orthorhombic Sc₃ZrIn₄ (Pmma, no. 51) was studied in DFT (r2SCAN), where its Sc 3d contribution to N(EF) in states per eV per Sc atom equals 0.78, its Zr 4d contribution to N(EF) in states per eV per Zr atom equals 0.81, its In 5s contribution to N(EF) in states per eV per In atom equals 0.019 and its In 5p contribution to N(EF) in states per eV per In atom equals 0.18.